| crystal | case | method | remark | ¹⁷O quadrupolar coupling constant C_Q [MHz] |
|---|---|---|---|---|
| melt-quenched amorphous InGaZnO4 (quench rate 270 K/ps) | O atom (bonded to 2 In, 1 Ga and 1 Zn at 1.85 to 2.31 Å), defect-free, quenched sample 7 | LAK on r2SCAN geometries | such values missed their lab check; a learned potential made the glass | 3.49 |